First-principles data

TiPdSi2 (Pmc21), -1% biaxial strain in the (010) plane
functional: PET-MAD-S 1.6 (machine-learned potential)
E_strained − E_unstrained: 1.164 meV/atom
avg. in-plane stress (+ = tension): -1.359 GPa

SnSi2CGe2 (Imm2), +2.4% biaxial strain in the (001) plane, other dimensions held
functional: GGA-PBEsol
remark: doubtful
E_strained − E_unstrained: 12.19 meV/atom

TiTa3Co8 (P3m1), +1.5% uniaxial strain along [0001]
functional: EAM (force field)
E_strained − E_unstrained: 1.807 meV/atom
axial stress under uniaxial loading (tensile positive): 2.974 GPa

trigonal ordered Sn0.125Si0.875C (P3m1), -0.8% biaxial strain in the (0001) plane
functional: r²SCAN
E_strained − E_unstrained: 2.580 meV/atom
avg. in-plane stress (+ = tension): -4.656 GPa